DFT results

Calculations on B3 BeTe (+1.2% [110] uniaxial strain) with GFN1-xTB (tight binding) yield a strain energy E_s of 1.429 meV atom⁻¹ and a uniaxial stress (tension positive) of 1.776 GPa.
Calculations on CN2Ni (space group P6_3/mmc) with DFT-PBEsol (remark: not the ground state; doubtful) yield a N(E) within ~0.2 eV of E_F of 0.336 states/eV per atom.
With DFT-r2SCAN, we obtain for Mo4Ti3 (space group I4/mmm) ((001) biaxial strain, ε_∥ = +1.6%, ε_⊥ = 0) a N(E) within ~0.2 eV of E_F of 1.026 states/eV per atom, a strain energy E_s of 11.36 meV atom⁻¹ and an average in-plane stress (tensile positive) of 6.891 GPa.
Calculations on Cd3HgSe2Te2 (space group Amm2) with Stillinger-Weber (force field) yield a bulk modulus K of 47 GPa.
Calculations on S3SeTiW (space group R3m) with r2SCAN+D3(BJ) yield a V/N of 19.0 Å³/atom.
Calculations on MoTaW6 (space group P4/mmm) with DFT-HSE06 yield a softest optical mode frequency at q = 0 (negative if unstable) of 133.1 cm^-1.
With DFT-PBEsol, we obtain for PPt3Sr4 (space group Pmm2) a V/N of 26.0 Å³/atom.
Calculations on Sn3Br4I2 (space group P-3m1) (+1% biaxial strain in the (0001) plane) with r2SCAN+rVV10 yield a cell parameter a of 4.429 Å, a c lattice constant of 19.31 Å, a crystallographic density D_x of 4.705 g/cc, a mean distance to the closest neighbouring atom of 3.046 Å, a shortest Br nearest-neighbour distance of 3.001 Å and a longest Br–neighbour distance in the first coordination sphere of 3.011 Å.
Calculations on NbSn2TaY2 (space group P-4m2) with DFT-PBEsol yield a softest optical mode frequency at q = 0 (negative if unstable) of 81.80 cm^-1.
Calculations on CdHg3Se8Zn4 (space group P3m1) with DFT-r2SCAN yield a crystallographic density D_x of 6.436 g/cc, a mean distance to the closest neighbouring atom of 2.524 Å, a cell parameter a of 4.167 Å, a c lattice constant of 27.58 Å and a mean distance d_avg of the 4 nearest atoms from the Se site of 2.567 Å.
With DFT-PBEsol, we obtain for Al3InP3Sb (space group Pmm2) (+2% uniaxial deformation along [001], cell otherwise fixed) a strain energy E_s of 2.994 meV atom⁻¹ and a uniaxial stress (tension positive) of 2.027 GPa.
With MS0, we obtain for RuPd3Ge2Si2 (space group P4mm) a net spin moment of 0.07 Bohr magnetons per atom.